Task: estimate the r²SCAN result for an O atom (bonded to 2 In and 1 Ga at 1.83 to 2.11 Å) in a-InGaZnO4 cooled at a rate of 3 × 10¹² K/s (defect-free, quenched sample 1) (remark: such values missed their lab check; a learned potential made the glass).
Answer: C_Q(¹⁷O) 5.45 MHz and quadrupolar asymmetry 0.49